Simulation summary

crystal; symmetry; system; functional; remark; vacuum work function [eV]
Ni5Ge(110); Cmme; 8.1 Å thick; AM05; -; 4.8
Sc2RuZn4(100); P4/nmm; 10.0 Å thick; r2SCAN+SOC; -; 4.1
BaPt4In6(001); I-42m; 10.0 Å thick; hybrid DFT (HSE06); -; 4.0
BaMnP(100); P4/nmm; 9.4 Å thick; MS1; -; 2.5
HfNiGe2(100); P4/nmm; 5.7 Å thick; SOGGA; -; 4.4
MgSc2Ni(110); P4/mmm; 9.0 Å thick; MGGAC; -; 3.4
Zr2Nb2C3; C2/m; (001) surface, 5.3 Å film; DFT (r2SCAN); -; 3.6
Zr4IrPt(101); P4/mcc; 8.4 Å thick; DFT (r2SCAN); -; 3.6
TiMoReS6; -; neutral sulfur vacancy (V(S)) (next to 2 Mo and 1 Ti) in a sheet, periodic cell with 27 atoms; DFT (PBEsol); doubtful; 5.5
Nb4InC2P(11-20); P-6m2; 8.0 Å thick; r2SCAN+SOC; -; 3.8
CoNiSi2(001); P21; 13.3 Å thick; DFT (r2SCAN); -; 4.8
Sc3Ru2Cu(110); P4/mmm; 9.1 Å thick; DFT (LDA); -; 4.2